Simulation summary

corundum divanadium trioxide (space group R-3c, No. 167), -2% (10-10) biaxial strain by vdW-DF-cx → net spin moment 0.41 μ_B/atom
ScSbFe2O6 (space group R3), on the lattice of ScSbNi2O6 by DFT-PBEsol → net spin moment 0.80 μ_B/atom
1T-vanadium(IV) sulfide by optB88-vdW → net spin moment 0.20 μ_B/atom
NiSn (space group P63/mmc), on the lattice of IrSn by DFT-r2SCAN → net spin moment 0.06 μ_B/atom
CoNi2Ga (space group P4/mmm, No. 123), -1% uniaxial deformation along [001] by DFT-HSE06 → net spin moment 0.72 μ_B/atom
CaDyIr2Al (space group C2, No. 5) by DFT-r2SCAN → net spin moment 0.99 μ_B/atom
Ti4MoCu3 (space group P4/mmm, No. 123), at the lattice parameters of Ti4MoRu3 by DFT-PBEsol → net spin moment 0.20 μ_B/atom
Sr2FeO3 (space group Immm, No. 71) by DFT-r2SCAN → net spin moment 0.67 μ_B/atom
FeC2N2S2 (space group C2/m, No. 12), +1.5% uniaxial deformation along [100] by DFT (LDA) (remark: not the ground state) → net spin moment 0.57 μ_B/atom
EuLa2O4I (space group P4/mmm, No. 123) by DFT-HSE06 → net spin moment 0.75 μ_B/atom
ScZrRuCo (space group F-43m), on the lattice of ScZrRuIr by DFT-r2SCAN → net spin moment 0.13 μ_B/atom
CuSiSO2 (space group Pmc21, No. 26) by rMS-RPBEl (remark: doubtful: the k-mesh, or the interpolation on it, may be too coarse) → net spin moment 0.08 μ_B/atom
VTe2 (space group P-6m2), +2% biaxial strain in the (0001) plane by LDA (VWN) → net spin moment 0.29 μ_B/atom
TiCrNiAl (space group F-43m, No. 216), -2.4% uniaxial deformation along [001] by LAK → net spin moment 1.26 μ_B/atom
NbCoNiAl (space group F-43m, No. 216), -1% uniaxial deformation along [111] by DFT-PBEsol → net spin moment 0.18 μ_B/atom
Mn3Co4Ge (space group I4/mmm, No. 139), +1.6% (100) biaxial strain by DFT-PBEsol → net spin moment 1.62 μ_B/atom
Co6N (space group P-31m, No. 162) by DFT (LDA) → net spin moment 0.96 μ_B/atom
Sr2Fe2OS2Cl2 (space group I4/mmm, No. 139), -2% uniaxial deformation along [001] by r²SCAN+SOC → net spin moment 0.89 μ_B/atom
MnCo2 (space group Fd-3m) by DFT-r2SCAN → net spin moment 2.48 μ_B/atom
MnPd2Pb (space group Fm-3m, No. 225) by AM05 → net spin moment 1.04 μ_B/atom
FeAl2 (space group Fmmm, No. 69) by DFT-HSE06 → net spin moment 0.00 μ_B/atom
MnPbSeTe (space group P4mm, No. 99) by DFT-HSE06 (remark: not the ground state) → net spin moment 1.25 μ_B/atom
FeNi7 (space group Fm-3m) by DFT-HSE06 (remark: doubtful: the cell isn't fully relaxed) → net spin moment 1.14 μ_B/atom
Ca2CoO3 (space group Immm, No. 71) by DFT-PBEsol → net spin moment 0.18 μ_B/atom